DFT results

tetragonal IrO$_{2}$ in P4$_{2}$/mnm, interstitial Ru
functional: PBEsol on r2SCAN geometries
remark: not checked against measurements
solution energy (against bulk Ru): 5.00 eV